| Crystal | Space group | Functional | Result |
|---|---|---|---|
| orthorhombic La3N2Sn | No. 59 | r2SCAN+rVV10 | Sn 5p orbital occupancy per atom 2.9; normalized first moment of the occupied Sn 5p projected density of states about EF -0.77 eV; N 2p orbital occupancy per atom 3.8; normalized first moment of the occupied N 2p projected density of states about EF -1.97 eV |
| RbPbMoF6 | Imma | r2SCAN+U | Rb 4p orbital occupancy per atom 6.0; DOS-weighted average of E − E_VBM over occupied Rb 4p states -9.48 eV; Pb 6s orbital occupancy per atom 1.9; DOS-weighted average of E − E_VBM over occupied Pb 6s states -5.85 eV; Pb 6p orbital occupancy per atom 0.7; DOS-weighted average of E − E_VBM over occupied Pb 6p states -4.59 eV |
| orthorhombic In3PtY2 | No. 25 | DFT-r2SCAN | Y 4d orbital occupancy per atom 2.0; normalized first moment of the occupied Y 4d projected density of states about EF -2.43 eV; Pt 5d orbital occupancy per atom 9.0; normalized first moment of the occupied Pt 5d projected density of states about EF -3.31 eV; In 5s orbital occupancy per atom 1.1; normalized first moment of the occupied In 5s projected density of states about EF -6.34 eV |
| trigonal Cu2MgS2 | No. 164 | DFT-r2SCAN | Cu 3d orbital occupancy per atom 9.8; DOS-weighted average of E − E_VBM over occupied Cu 3d states -2.05 eV; S 3p orbital occupancy per atom 5.2; DOS-weighted average of E − E_VBM over occupied S 3p states -4.29 eV |
| trigonal LaPt2ScSi2 | No. 164 | DFT-r2SCAN | La 5d orbital occupancy per atom 2.0; normalized first moment of the occupied La 5d projected density of states about EF -2.55 eV; La 4f orbital occupancy per atom 0.2; normalized first moment of the occupied La 4f projected density of states about EF -1.88 eV; Sc 3d orbital occupancy per atom 1.9; normalized first moment of the occupied Sc 3d projected density of states about EF -2.87 eV |
| cubic F6PbRb2Zn | No. 225 | DFT-r2SCAN | Rb 4p orbital occupancy per atom 6.0; DOS-weighted average of E − E_VBM over occupied Rb 4p states -9.54 eV; Pb 6s orbital occupancy per atom 1.8; DOS-weighted average of E − E_VBM over occupied Pb 6s states -5.11 eV; Pb 6p orbital occupancy per atom 0.7; DOS-weighted average of E − E_VBM over occupied Pb 6p states -4.29 eV |
| TiPtCuZn | F-43m | DFT-r2SCAN | Ti 3d orbital occupancy per atom 3.0; normalized first moment of the occupied Ti 3d projected density of states about EF -2.32 eV; Pt 5d orbital occupancy per atom 9.0; normalized first moment of the occupied Pt 5d projected density of states about EF -4.02 eV; Cu 3d orbital occupancy per atom 9.7; normalized first moment of the occupied Cu 3d projected density of states about EF -3.26 eV |
| triclinic NiO3V | No. 2 | r2SCAN+U | Ni 3d orbital occupancy per atom 8.2; DOS-weighted average of E − E_VBM over occupied Ni 3d states -3.61 eV; V 3d orbital occupancy per atom 2.9; DOS-weighted average of E − E_VBM over occupied V 3d states -3.60 eV; O 2p orbital occupancy per atom 5.0; DOS-weighted average of E − E_VBM over occupied O 2p states -4.16 eV |
| monoclinic Ir2Sc5 | No. 15 | DFT-r2SCAN | Sc 3d orbital occupancy per atom 1.8; normalized first moment of the occupied Sc 3d projected density of states about EF -1.96 eV; Ir 5d orbital occupancy per atom 8.2; normalized first moment of the occupied Ir 5d projected density of states about EF -3.13 eV |
| orthorhombic NiScSn3 | No. 65 | DFT-r2SCAN | Sc 3d orbital occupancy per atom 1.9; normalized first moment of the occupied Sc 3d projected density of states about EF -1.68 eV; Ni 3d orbital occupancy per atom 9.0; normalized first moment of the occupied Ni 3d projected density of states about EF -2.40 eV; Sn 5s orbital occupancy per atom 1.4; normalized first moment of the occupied Sn 5s projected density of states about EF -8.03 eV |
| orthorhombic CuNi2 | No. 71 | DFT-r2SCAN | Ni 3d orbital occupancy per atom 8.8; normalized first moment of the occupied Ni 3d projected density of states about EF -2.07 eV; Cu 3d orbital occupancy per atom 9.7; normalized first moment of the occupied Cu 3d projected density of states about EF -3.12 eV |
| SrZnAs2 | I4/mmm | DFT-r2SCAN | Zn 3d orbital occupancy per atom 10; normalized first moment of the occupied Zn 3d projected density of states about EF -7.84 eV; As 4s orbital occupancy per atom 1.8; normalized first moment of the occupied As 4s projected density of states about EF -10.70 eV; As 4p orbital occupancy per atom 4.3; normalized first moment of the occupied As 4p projected density of states about EF -2.68 eV |
| Na6InSn2 | R-3m | DFT-r2SCAN | In 5s orbital occupancy per atom 1.3; normalized first moment of the occupied In 5s projected density of states about EF -5.74 eV; In 5p orbital occupancy per atom 2.5; normalized first moment of the occupied In 5p projected density of states about EF -2.09 eV; Sn 5s orbital occupancy per atom 1.6; normalized first moment of the occupied Sn 5s projected density of states about EF -6.92 eV |
| trigonal Cl7TeV3 | No. 156 | r2SCAN+U+rVV10 | Cl 3p orbital occupancy per atom 5.4; DOS-weighted average of E − E_VBM over occupied Cl 3p states -3.31 eV |
| tetragonal LiN2Pa | No. 141 | DFT-r2SCAN | Pa 6d orbital occupancy per atom 2.1; DOS-weighted average of E − E_VBM over occupied Pa 6d states -3.14 eV; Pa 5f orbital occupancy per atom 1.6; DOS-weighted average of E − E_VBM over occupied Pa 5f states -1.78 eV; N 2p orbital occupancy per atom 3.9; DOS-weighted average of E − E_VBM over occupied N 2p states -2.28 eV |
| Zr3Ni2Pd2Sb4 | Pm | DFT-r2SCAN | Sb 5s orbital occupancy per atom 1.5; normalized first moment of the occupied Sb 5s projected density of states about EF -10.35 eV; Sb 5p orbital occupancy per atom 3.6; normalized first moment of the occupied Sb 5p projected density of states about EF -3.77 eV |
| tetragonal Al4Gd2Ge2Ir | No. 139 | DFT-r2SCAN | Al 3p orbital occupancy per atom 2.0; normalized first moment of the occupied Al 3p projected density of states about EF -4.24 eV; Ge 4s orbital occupancy per atom 1.3; normalized first moment of the occupied Ge 4s projected density of states about EF -8.76 eV; Ge 4p orbital occupancy per atom 3.0; normalized first moment of the occupied Ge 4p projected density of states about EF -2.89 eV |
| LaYSb | P4/nmm | r2SCAN+rVV10 | La 5d orbital occupancy per atom 2.2; normalized first moment of the occupied La 5d projected density of states about EF -1.74 eV; La 4f orbital occupancy per atom 0.1; normalized first moment of the occupied La 4f projected density of states about EF -1.58 eV; Y 4d orbital occupancy per atom 2.1; normalized first moment of the occupied Y 4d projected density of states about EF -1.40 eV |
| cubic K2N6NiO12Sr | No. 202 | r2SCAN+U | K 3p orbital occupancy per atom 6.0; DOS-weighted average of E − E_VBM over occupied K 3p states -12.78 eV; Ni 3d orbital occupancy per atom 8.3; DOS-weighted average of E − E_VBM over occupied Ni 3d states -3.29 eV; N 2p orbital occupancy per atom 2.6; DOS-weighted average of E − E_VBM over occupied N 2p states -7.43 eV |
| HfZn2Al | P4/mmm | DFT-r2SCAN | Hf 5d orbital occupancy per atom 3.9; normalized first moment of the occupied Hf 5d projected density of states about EF -2.08 eV; Zn 3d orbital occupancy per atom 9.9; normalized first moment of the occupied Zn 3d projected density of states about EF -7.37 eV; Al 3p orbital occupancy per atom 2.7; normalized first moment of the occupied Al 3p projected density of states about EF -3.28 eV |
| trigonal CdCm6Si2S14 | No. 143 | DFT-r2SCAN | S 3p orbital occupancy per atom 4.7; DOS-weighted average of E − E_VBM over occupied S 3p states -2.22 eV |
| orthorhombic ErNiSn | No. 62 | DFT-r2SCAN | Sn 5p orbital occupancy per atom 3.1; normalized first moment of the occupied Sn 5p projected density of states about EF -2.81 eV |
| trigonal Nd2O2Se | No. 164 | DFT-r2SCAN | Nd 5d orbital occupancy per atom 1.4; DOS-weighted average of E − E_VBM over occupied Nd 5d states -2.98 eV; O 2p orbital occupancy per atom 4.9; DOS-weighted average of E − E_VBM over occupied O 2p states -2.83 eV; Se 4p orbital occupancy per atom 4.7; DOS-weighted average of E − E_VBM over occupied Se 4p states -1.47 eV |
| trigonal Ni10P3Zn | No. 164 | DFT-r2SCAN | Ni 3d orbital occupancy per atom 8.9; normalized first moment of the occupied Ni 3d projected density of states about EF -2.19 eV; Zn 3d orbital occupancy per atom 10; normalized first moment of the occupied Zn 3d projected density of states about EF -7.15 eV; P 3p orbital occupancy per atom 3.8; normalized first moment of the occupied P 3p projected density of states about EF -6.11 eV |